{"compound": "Rb24PbCd7I40", "space_group": "I-4m2", "method": "HSEsol", "ΔHf [eV per atom]": -1.31}
{"compound": "rhombohedral AlGeTe3", "space_group": "R-3", "method": "HSE06 hybrid DFT", "ΔHf [eV per atom]": -0.33}
{"compound": "TiZn2Ge", "space_group": "P4/mmm", "method": "DFT (PBEsol)", "ΔHf [eV per atom]": -0.34}
{"compound": "monoclinic BaGaN", "space_group": "C2/m", "method": "r²SCANh", "ΔHf [eV per atom]": -0.61}
{"compound": "tetragonal LaRhZr", "space_group": "P4/nmm", "method": "r²SCAN+rVV10", "ΔHf [eV per atom]": -0.61}
{"compound": "tetragonal Cu2ErGe2", "space_group": "I4/mmm", "method": "r2SCAN meta-GGA", "ΔHf [eV per atom]": -0.53}
{"compound": "tetragonal F32Hg7MnRb16", "space_group": "P4/mmm", "method": "r²SCAN0", "ΔHf [eV per atom]": -2.50}
{"compound": "monoclinic Bi2CuFeO6", "space_group": "P2_1/c", "method": "r²SCAN+U", "ΔHf [eV per atom]": -1.26}
{"compound": "rhombohedral Al3MnY2", "space_group": "R-3m", "method": "r2SCAN meta-GGA", "ΔHf [eV per atom]": -0.51}
{"compound": "rock-salt PZr", "method": "r2SCAN meta-GGA", "ΔHf [eV per atom]": -1.51}
{"compound": "orthorhombic GeTi2Zr", "space_group": "Cmcm", "method": "r2SCAN meta-GGA", "ΔHf [eV per atom]": -0.62}
{"compound": "orthorhombic LaLuSe3", "space_group": "Cmcm", "method": "r²SCAN+rVV10", "ΔHf [eV per atom]": -2.25}
{"compound": "InSb", "method": "HSE06+D3", "ΔHf [eV per atom]": -0.12, "experiment": "formation enthalpy -30.5 kJ/mol (298.15 K)"}
{"compound": "tetragonal Bi2CoLa4", "space_group": "I4/mmm", "method": "r²SCAN+rVV10", "ΔHf [eV per atom]": -0.78}
{"compound": "trigonal CGe14Nb20", "space_group": "P-31m", "method": "r2SCAN meta-GGA", "ΔHf [eV per atom]": -0.50}
{"compound": "triclinic Bi15GaO40Zr8", "space_group": "P1", "method": "r²SCANh", "ΔHf [eV per atom]": -2.16}
{"compound": "ZrNb4", "space_group": "C2/m", "method": "r2SCAN meta-GGA", "ΔHf [eV per atom]": 0.06}
{"compound": "tetragonal GaMgRu", "space_group": "I4mm", "method": "r2SCAN meta-GGA", "ΔHf [eV per atom]": -0.26}
{"compound": "hexagonal PPtSm", "space_group": "P-6m2", "method": "r2SCAN meta-GGA", "ΔHf [eV per atom]": -1.52}
{"compound": "orthorhombic Bi2S2Se", "space_group": "Pnma", "method": "HSE06+D3", "ΔHf [eV per atom]": -0.43}
{"compound": "orthorhombic O5STi", "space_group": "Pna2_1", "method": "r2SCAN meta-GGA", "ΔHf [eV per atom]": -2.22, "experiment": "O5STi (phase not stated): formation enthalpy -1637 kJ/mol (298 K)"}
{"compound": "monoclinic Ga8O24SbV7", "space_group": "C2/m", "method": "r²SCAN+U", "ΔHf [eV per atom]": -2.21}
{"compound": "Zn2InGaO5", "space_group": "P63/mmc", "method": "HSE06 hybrid DFT", "ΔHf [eV per atom]": -1.69}
{"compound": "stibnite (S3Sb2)", "space_group": "Pnma", "method": "r²SCAN+rVV10", "ΔHf [eV per atom]": -0.29, "experiment": "formation enthalpy -36 kcal/mol (298 K)"}
{"compound": "monoclinic CdC4N2H10Cl4F6", "space_group": "C2/c", "method": "r²SCAN+rVV10", "ΔHf [eV per atom]": -1.01}
{"compound": "monoclinic Mn3N8Sr8", "space_group": "C2/m", "method": "r2SCAN meta-GGA", "ΔHf [eV per atom]": -0.85}
{"compound": "tetragonal AcPdSi3", "space_group": "I4mm", "method": "r2SCAN meta-GGA", "ΔHf [eV per atom]": -0.68}
{"compound": "trigonal Al2Ga4O9", "space_group": "P-3c1", "method": "r2SCAN meta-GGA", "ΔHf [eV per atom]": -2.47}
{"compound": "triclinic Bi8Mg16O36Zn", "space_group": "P1", "system": "without spin polarization", "method": "r2SCAN meta-GGA", "ΔHf [eV per atom]": -2.01}
{"compound": "CuAu-ordered GaInP2", "method": "r²SCAN+rVV10", "ΔHf [eV per atom]": -0.41}
{"compound": "Y2SbS", "space_group": "Pnma", "method": "DFT (PBEsol)", "ΔHf [eV per atom]": -1.65}
{"compound": "monoclinic Fe2Na3O6Tl", "space_group": "C2/m", "method": "r²SCAN+U", "ΔHf [eV per atom]": -1.59}